Simulation summary

elementary step TaF4* → TaF3* + F* on the N-terminated (10-11) surface of ε-phase TaN by r2SCAN+rVV10//rev-vdW-DF2 (remark: this method puts whole depositions too far uphill) => reaction energy E_rxn, non-interacting separate adsorbates -0.58 eV
[Ga(H2O)6]³⁺ + NO2⁻ ⇌ [Ga(NO2)(H2O)5]²⁺ + H2O in water, ligand, in any protonation state: nitrite by DLPNO-CCSD(T)/CBS//B3LYP-D4 plus ωB97M-V/SMD solvation with no outer waters (remark: the same calculation in ωB97M-V/SMD missed its lab check; the method's mean absolute error on like measurements is 9.5 log units) => decadic logarithm of the complexation constant at 25 °C 9.1
β-Ga2O3 in C2/m, Hg on Ga's site, on the Ga site with 6 O neighbours at a mean 2.00 Å, net spin 1 μB at charge 0 and 0 μB at charge -1 by HISS (remark: the host also self-traps holes; such values missed their lab check) => FWHM at 0 K of the luminescence from hole capture by a centre of charge -1 0.46 eV
amorphous Si2N2O with 1.7 NH2, 3.4 OH and 3.4 NH per nm², reaction O-H* + MoO2Cl2 → O-MoO2Cl* + HCl at a full inhibitor layer of (dimethylamino)trimethylsilane (bound by SiMe3(NMe2) + H* → SiC3H9* + C2H7N; 2.5 per nm²), 1.18 nm² cell, gas at 10 Pa by transition-state theory on HSE06-D3(BJ)//r2SCAN+rVV10 (remark: not checked against measurements; its edge-sharing tetrahedra may be unusually reactive; one patch of a glass that a learned potential made; the slab has a lower form; with estimated vibrations) => activation energy of the reaction from the adsorbed state, from the local Arrhenius slope at 400 °C 1.25 eV, log10 of the rate constant from the adsorbed state in s⁻¹ at 400 °C 1.7, log10 of the reverse rate constant in s⁻¹ at 400 °C 11.9, log10 of the reactive sticking probability at 400 °C -11.6
Si(001)/SiO2/Hf0.5Zr0.5O2 stack on the silicon substrate, interface 4, the lower (001) face of Si against SiO2 by HISS (remark: one small model of the interface; the same calculation in HSE06 missed its lab check) => valence band edge of Si relative to that of amorphous SiO2 4.29 eV, E_CBM(a-SiO2) − E_CBM(Si) 2.84 eV
bare anatase TiO2(101), Mo atom (in ClMoO2; bonded to 2 O and Cl, and to O of the surface) of the adsorbed product of the step MoO2Cl2 → MoO2Cl* + Cl*, coverage 0.86 per nm² by PBEsol ΔSCF on r2SCAN+rVV10 geometries (remark: its lab check passed, but had no case like this; its calibration, in a metal, may not carry over; the product may have lower forms; less sure, as electrons probably drifted into a level that the hole pulls down; functionals disagree widely; less sure for a transition metal in a compound) => Mo 3d5/2 XPS binding energy referred to the vacuum level of the surface before adsorption and calibrated to a single measured peak 237.52 eV
As DB with one Al, one Ga and one In back bond near the Al2O3/As-terminated In0.5Ga0.5As(001) interface, 1.1 Å into the In0.5Ga0.5As from interface 1, the upper As-terminated (001) face of In0.5Ga0.5As against Al2O3, total charge 0, reaction: As• + H2 → As-H + H by HSE06 (remark: one path at one site in one model; the released atom ends up bonded, not free; more than one step, with one saddle converged; not checked against measurements) => ETS − EIS 0.80 eV, reverse activation energy 1.09 eV
ferroelectric orthorhombic hafnium oxide, C_{O} defect, +3 charge state, spin-1/2, at the O site with 4 Hf neighbors at an average distance of 2.18 Å, near-C1 symmetry by DD-PBE0 on HSE06 geometries (remark: the electron may be partly the host's own) => combined contribution of all carbon atoms to the net spin magnetisation 0.57 electrons, combined contribution of all hafnium atoms to the net spin magnetisation 0.16 electrons, combined contribution of all oxygen atoms to the net spin magnetisation 0.27 electrons